r2SCAN+rVV10 run on PH3 on Si(100)-(2×1) with each dimer atom capped by a single F, molecular adsorption, coverage 0.85 nm⁻² finished: energy cost of deforming the surface to its adsorbed geometry = 0.06 eV, distortion energy of the adsorbate, E_dist,ads = 0.02 eV, interaction energy (E_int) of the distorted fragments, adsorbate and surface = -0.42 eV, non-local dispersion part of the adsorption energy = -0.15 eV, ΔZPE of adsorption = 0.06 eV, highest harmonic vibrational frequency of the adsorbate = 2444 1/cm
r2SCAN+rVV10 run on HfCl4 adsorbed on bare zinc-blende ZnS(110), molecular adsorption, coverage 0.82 nm⁻² finished: energy cost of deforming the surface to its adsorbed geometry = 0.49 eV, distortion energy of the adsorbate, E_dist,ads = 1.23 eV, interaction energy (E_int) of the distorted fragments, adsorbate and surface = -3.04 eV, non-local dispersion part of the adsorption energy = -0.45 eV, ΔZPE of adsorption = 0.02 eV, highest harmonic vibrational frequency of the adsorbate = 381 1/cm
r2SCAN+rVV10 run on (2,4-dimethylpentadienyl)(ethylcyclopentadienyl)ruthenium adsorbed on amorphous Al2O3 with 7.2 OH per nm², coverage 0.90 per nm², intact (remark: one small patch, and a learned potential made the glass; the surface is metastable, as it has a lower form) finished: energy cost of deforming the surface to its adsorbed geometry = 0.05 eV, distortion energy of the adsorbate, E_dist,ads = 0.05 eV, interaction energy (E_int) of the distorted fragments, adsorbate and surface = -1.37 eV, non-local dispersion part of the adsorption energy = -0.66 eV
r2SCAN+rVV10 run on C2H4 adsorbed on amorphous InGaZnO4 with 6.9 OH per nm², coverage 0.86 per nm², intact (remark: one small patch, and a learned potential made the glass; the surface is metastable, as it has a lower form; a bond of the surface opens) finished: energy cost of deforming the surface to its adsorbed geometry = 2.60 eV, distortion energy of the adsorbate, E_dist,ads = 2.66 eV, interaction energy (E_int) of the distorted fragments, adsorbate and surface = -6.06 eV, non-local dispersion part of the adsorption energy = -0.26 eV, ΔZPE of adsorption = 0.14 eV, highest harmonic vibrational frequency of the adsorbate = 3084 1/cm
r2SCAN+rVV10 run on ZrCl4 on the bare (0001) facet of hexagonal La2O3, molecular adsorption, coverage 0.83 nm⁻² finished: energy cost of deforming the surface to its adsorbed geometry = 1.42 eV, distortion energy of the adsorbate, E_dist,ads = 2.11 eV, interaction energy (E_int) of the distorted fragments, adsorbate and surface = -6.41 eV, non-local dispersion part of the adsorption energy = -0.52 eV, ΔZPE of adsorption = 0.02 eV, highest harmonic vibrational frequency of the adsorbate = 705 1/cm
r2SCAN+rVV10 run on TaF5/Rh(111), clean surface, molecular adsorption, coverage 1.01 nm⁻² finished: energy cost of deforming the surface to its adsorbed geometry = 0.05 eV, distortion energy of the adsorbate, E_dist,ads = 1.53 eV, interaction energy (E_int) of the distorted fragments, adsorbate and surface = -2.75 eV, non-local dispersion part of the adsorption energy = -0.49 eV, ΔZPE of adsorption = -0.01 eV, highest harmonic vibrational frequency of the adsorbate = 671 1/cm
r2SCAN+rVV10 run on adsorbed GaI3 on alpha-cristobalite SiO2(101), 4.9 single SiOH/nm², molecular adsorption, coverage 0.61 nm⁻² finished: energy cost of deforming the surface to its adsorbed geometry = 0.39 eV, distortion energy of the adsorbate, E_dist,ads = 0.22 eV, interaction energy (E_int) of the distorted fragments, adsorbate and surface = -1.77 eV, non-local dispersion part of the adsorption energy = -0.35 eV, ΔZPE of adsorption = 0.02 eV, highest harmonic vibrational frequency of the adsorbate = 276 1/cm
r2SCAN+rVV10 run on MeCHO adsorbed on bare Co(0001), molecular adsorption, coverage 1.19 nm⁻² finished: energy cost of deforming the surface to its adsorbed geometry = 0.15 eV, distortion energy of the adsorbate, E_dist,ads = 1.33 eV, interaction energy (E_int) of the distorted fragments, adsorbate and surface = -2.72 eV, non-local dispersion part of the adsorption energy = -0.34 eV
r2SCAN+rVV10 run on atomic Cl adsorbed on fluorinated MgO(111), with 13.1 bridging F per nm², surface concentration 1.09E14 cm-2 finished: energy cost of deforming the surface to its adsorbed geometry = 0.00 eV, interaction energy (E_int) of the distorted fragments, adsorbate and surface = -0.16 eV, non-local dispersion part of the adsorption energy = -0.08 eV, ΔZPE of adsorption = 0.01 eV
r2SCAN+rVV10 run on BCl3 adsorbed on GaN(0001) with NH2 on 3/4 of the top Ga atoms and NH3 on the remaining 1/4, molecular adsorption, coverage 0.95 nm⁻² (remark: the slab has an unscreened polarization field) finished: energy cost of deforming the surface to its adsorbed geometry = 1.12 eV, distortion energy of the adsorbate, E_dist,ads = 2.01 eV, interaction energy (E_int) of the distorted fragments, adsorbate and surface = -4.12 eV, non-local dispersion part of the adsorption energy = -0.36 eV, ΔZPE of adsorption = 0.03 eV, highest harmonic vibrational frequency of the adsorbate = 868 1/cm
r2SCAN+rVV10 run on TiCl4 adsorbed on bare GaAs(110), coverage 0.74 per nm², intact finished: energy cost of deforming the surface to its adsorbed geometry = 0.95 eV, distortion energy of the adsorbate, E_dist,ads = 3.13 eV, interaction energy (E_int) of the distorted fragments, adsorbate and surface = -5.04 eV, non-local dispersion part of the adsorption energy = -0.45 eV, ΔZPE of adsorption = 0.02 eV, highest harmonic vibrational frequency of the adsorbate = 426 1/cm
r2SCAN+rVV10 run on H2O adsorbed on Si0.5Ge0.5(100)-(2×1), with one H on each dimer atom, coverage 0.82 per nm², intact (remark: one random arrangement of the alloy) finished: energy cost of deforming the surface to its adsorbed geometry = 0.01 eV, distortion energy of the adsorbate, E_dist,ads = 0.00 eV, interaction energy (E_int) of the distorted fragments, adsorbate and surface = -0.27 eV, non-local dispersion part of the adsorption energy = -0.10 eV, ΔZPE of adsorption = 0.05 eV, highest harmonic vibrational frequency of the adsorbate = 3841 1/cm
r2SCAN+rVV10 run on pyrrole adsorbed on bare anatase TiO2(101), coverage 0.86 per nm², intact finished: energy cost of deforming the surface to its adsorbed geometry = 0.16 eV, distortion energy of the adsorbate, E_dist,ads = 0.04 eV, interaction energy (E_int) of the distorted fragments, adsorbate and surface = -1.08 eV, non-local dispersion part of the adsorption energy = -0.33 eV
r2SCAN+rVV10 run on O adatom on clean NiO(100), surface concentration 0.73E14 cm-2 (remark: no Hubbard U) finished: energy cost of deforming the surface to its adsorbed geometry = 0.43 eV, interaction energy (E_int) of the distorted fragments, adsorbate and surface = -2.73 eV, non-local dispersion part of the adsorption energy = -0.07 eV, ΔZPE of adsorption = 0.06 eV, highest harmonic vibrational frequency of the adsorbate = 734 1/cm
r2SCAN+rVV10 run on (3-dimethylaminopropyl)dimethylindium adsorbed on fluorinated bixbyite In2O3(111), with 10.1 F per nm², molecular adsorption, coverage 0.56 nm⁻² (remark: partly dissociated, with a bond stretched by over 18%; one of several forms of this termination; a bond of the surface opens) finished: energy cost of deforming the surface to its adsorbed geometry = 2.90 eV, distortion energy of the adsorbate, E_dist,ads = 4.06 eV, interaction energy (E_int) of the distorted fragments, adsorbate and surface = -9.39 eV, non-local dispersion part of the adsorption energy = -0.60 eV
r2SCAN+rVV10 run on adsorbed SiF4 on clean Cu2O(111), molecular adsorption, coverage 0.81 nm⁻² (remark: distant slab atoms move, so it may depend on the cell's size; the surface is metastable, as it has a lower form) finished: energy cost of deforming the surface to its adsorbed geometry = 1.16 eV, distortion energy of the adsorbate, E_dist,ads = 3.42 eV, interaction energy (E_int) of the distorted fragments, adsorbate and surface = -5.50 eV, non-local dispersion part of the adsorption energy = -0.29 eV, ΔZPE of adsorption = 0.02 eV, highest harmonic vibrational frequency of the adsorbate = 984 1/cm
r2SCAN+rVV10 run on AlMeCl2 adsorbed on amorphous HfO2 with 6.7 OH per nm², molecular adsorption, coverage 0.84 nm⁻² (remark: partly dissociated, with a bond stretched by over 18%; one small patch, and a learned potential made the glass) finished: energy cost of deforming the surface to its adsorbed geometry = 1.75 eV, distortion energy of the adsorbate, E_dist,ads = 2.44 eV, interaction energy (E_int) of the distorted fragments, adsorbate and surface = -6.93 eV, non-local dispersion part of the adsorption energy = -0.42 eV
r2SCAN+rVV10 run on imidazole adsorbed on bare Ru(0001), molecular adsorption, coverage 0.99 nm⁻² finished: energy cost of deforming the surface to its adsorbed geometry = 0.26 eV, distortion energy of the adsorbate, E_dist,ads = 1.44 eV, interaction energy (E_int) of the distorted fragments, adsorbate and surface = -3.73 eV, non-local dispersion part of the adsorption energy = -0.59 eV
r2SCAN+rVV10 run on SiH2(NMe2)2 adsorbed on bare NiSi(010), in the setting Pnma, whose b is the shortest axis, molecular adsorption, coverage 0.89 nm⁻² (remark: the thin slab distorts; the surface is metastable, as it has a lower form) finished: energy cost of deforming the surface to its adsorbed geometry = 0.42 eV, distortion energy of the adsorbate, E_dist,ads = 1.72 eV, interaction energy (E_int) of the distorted fragments, adsorbate and surface = -4.61 eV, non-local dispersion part of the adsorption energy = -0.64 eV
r2SCAN+rVV10 run on H2S adsorbed on bare TiC(100), coverage 0.82 per nm², intact (remark: at best metastable, as a reacted form is lower in r2SCAN+rVV10) finished: energy cost of deforming the surface to its adsorbed geometry = 0.04 eV, distortion energy of the adsorbate, E_dist,ads = 0.00 eV, interaction energy (E_int) of the distorted fragments, adsorbate and surface = -0.59 eV, non-local dispersion part of the adsorption energy = -0.17 eV, ΔZPE of adsorption = 0.07 eV, highest harmonic vibrational frequency of the adsorbate = 2670 1/cm
r2SCAN+rVV10 run on SiH4 on a fluorinated β-Ga2O3(010) slab with 2.9 terminal and 8.7 bridging F per square nanometre, molecular adsorption, coverage 0.73 nm⁻² (remark: the surface is metastable, as it has a lower form) finished: energy cost of deforming the surface to its adsorbed geometry = 0.18 eV, distortion energy of the adsorbate, E_dist,ads = 0.07 eV, interaction energy (E_int) of the distorted fragments, adsorbate and surface = -0.89 eV, non-local dispersion part of the adsorption energy = -0.17 eV, ΔZPE of adsorption = 0.08 eV, highest harmonic vibrational frequency of the adsorbate = 2309 1/cm
r2SCAN+rVV10 run on RuCp2 adsorbed on bare β-Si3N4(0001), molecular adsorption, coverage 0.67 nm⁻² (remark: partly dissociated, with a bond stretched by over 18%; the surface is metastable, as it has a lower form) finished: energy cost of deforming the surface to its adsorbed geometry = 1.99 eV, distortion energy of the adsorbate, E_dist,ads = 5.64 eV, interaction energy (E_int) of the distorted fragments, adsorbate and surface = -10.20 eV, non-local dispersion part of the adsorption energy = -0.72 eV
r2SCAN+rVV10 run on HCOOH adsorbed on the hydroxylated monoclinic ZrO2 (-111) surface (4.5 bridging OH/nm²), molecular adsorption, coverage 0.75 nm⁻² (remark: at best metastable, as a reacted form is lower in r2SCAN+rVV10; a bond of the surface opens) finished: energy cost of deforming the surface to its adsorbed geometry = 0.99 eV, distortion energy of the adsorbate, E_dist,ads = 1.75 eV, interaction energy (E_int) of the distorted fragments, adsorbate and surface = -3.92 eV, non-local dispersion part of the adsorption energy = -0.31 eV, ΔZPE of adsorption = 0.10 eV, highest harmonic vibrational frequency of the adsorbate = 3385 1/cm
r2SCAN+rVV10 run on pyrrole adsorbed on bare β-Mo2N(001), coverage 0.69 per nm², intact (remark: the surface is metastable, as it has a lower form) finished: energy cost of deforming the surface to its adsorbed geometry = 0.84 eV, distortion energy of the adsorbate, E_dist,ads = 2.97 eV, interaction energy (E_int) of the distorted fragments, adsorbate and surface = -5.95 eV, non-local dispersion part of the adsorption energy = -0.56 eV
r2SCAN+rVV10 run on NF2/Cu(111), clean surface, molecular adsorption, coverage 1.14 nm⁻² finished: energy cost of deforming the surface to its adsorbed geometry = 0.11 eV, distortion energy of the adsorbate, E_dist,ads = 0.24 eV, interaction energy (E_int) of the distorted fragments, adsorbate and surface = -1.49 eV, non-local dispersion part of the adsorption energy = -0.21 eV, ΔZPE of adsorption = 0.03 eV, highest harmonic vibrational frequency of the adsorbate = 833 1/cm
r2SCAN+rVV10 run on EtOH adsorbed on bare NiAl(110), molecular adsorption, coverage 1.08 nm⁻² finished: energy cost of deforming the surface to its adsorbed geometry = 0.07 eV, distortion energy of the adsorbate, E_dist,ads = 0.06 eV, interaction energy (E_int) of the distorted fragments, adsorbate and surface = -1.01 eV, non-local dispersion part of the adsorption energy = -0.24 eV
r2SCAN+rVV10 run on Hf(NEtMe)4 adsorbed on TiN(111), with a full layer of NH in the places of the next N, molecular adsorption, coverage 0.68 nm⁻² (remark: an idealized termination) finished: energy cost of deforming the surface to its adsorbed geometry = 0.03 eV, distortion energy of the adsorbate, E_dist,ads = 0.09 eV, interaction energy (E_int) of the distorted fragments, adsorbate and surface = -1.07 eV, non-local dispersion part of the adsorption energy = -0.80 eV
r2SCAN+rVV10 run on GaMe3 adsorbed on a free monolayer of WSe2, molecular adsorption, coverage 0.66 nm⁻² finished: energy cost of deforming the surface to its adsorbed geometry = 0.00 eV, distortion energy of the adsorbate, E_dist,ads = 0.04 eV, interaction energy (E_int) of the distorted fragments, adsorbate and surface = -0.54 eV, non-local dispersion part of the adsorption energy = -0.34 eV
r2SCAN+rVV10 run on BuPO3H2 adsorbed on amorphous Si2N2O with 1.7 NH2, 3.4 OH and 3.4 NH per nm², molecular adsorption, coverage 0.85 nm⁻² (remark: one small patch, and a learned potential made the glass; the surface is metastable, as it has a lower form) finished: energy cost of deforming the surface to its adsorbed geometry = 0.31 eV, distortion energy of the adsorbate, E_dist,ads = 0.17 eV, interaction energy (E_int) of the distorted fragments, adsorbate and surface = -2.09 eV, non-local dispersion part of the adsorption energy = -0.30 eV
r2SCAN+rVV10 run on HCOOH adsorbed on the fluorinated wurtzite ZnO(10-10) surface with a surface F density of 11.9 nm⁻², molecular adsorption, coverage 0.75 nm⁻² (remark: the surface is metastable, as it has a lower form; at best metastable, as a reacted form is lower in r2SCAN+rVV10) finished: energy cost of deforming the surface to its adsorbed geometry = 0.49 eV, distortion energy of the adsorbate, E_dist,ads = 0.14 eV, interaction energy (E_int) of the distorted fragments, adsorbate and surface = -1.84 eV, non-local dispersion part of the adsorption energy = -0.24 eV, ΔZPE of adsorption = 0.06 eV, highest harmonic vibrational frequency of the adsorbate = 3105 1/cm
r2SCAN+rVV10 run on 1,2,4-triazole adsorbed on bare RuO2(110), coverage 0.85 per nm², intact (remark: the slab's magnetism is unchecked; the slab's magnetism is probably much exaggerated) finished: energy cost of deforming the surface to its adsorbed geometry = 0.17 eV, distortion energy of the adsorbate, E_dist,ads = 0.12 eV, interaction energy (E_int) of the distorted fragments, adsorbate and surface = -2.46 eV, non-local dispersion part of the adsorption energy = -0.34 eV
r2SCAN+rVV10 run on NO on an initially clean (111) surface of CoSi2, topmost layers Si-Co-Si, molecular adsorption, coverage 0.91 nm⁻² finished: energy cost of deforming the surface to its adsorbed geometry = 0.71 eV, distortion energy of the adsorbate, E_dist,ads = 2.25 eV, interaction energy (E_int) of the distorted fragments, adsorbate and surface = -5.10 eV, non-local dispersion part of the adsorption energy = -0.19 eV, ΔZPE of adsorption = 0.07 eV, highest harmonic vibrational frequency of the adsorbate = 847 1/cm